Calculated properties

the reaction Ir(acac)(CO)2(g) + 6 HCOOH(g) → Ir(s) + 13 CO(g) + 13/2 H2(g) + 3 H2O(g), acac: acetylacetonate | ωB97M-V with measured sublimation enthalpies (remark: this method missed its lab check) | enthalpy of reaction at 298 K: 8.50 eV